Computed values

intermetallic VNiIr$_6$ (Fmmm, orthorhombic)
functional: r2SCAN
V$_{zz}$ at the V nucleus: 2.78 ×10²¹ V/m²
EFG asymmetry parameter η at the V site: 0.65
abs(C$_Q$) for V: 3.50 MHz
highest-frequency V NQR line: 0.716 MHz
V$_{zz}$ at the Ni nucleus: -2.47 ×10²¹ V/m²
EFG asymmetry parameter η at the Ni site: 0.63

ordered CrAs$_{0.5}$P$_{0.5}$ (Pmmn, orthorhombic)
functional: r2SCAN
DOS at the Fermi level: 0.37 per eV per atom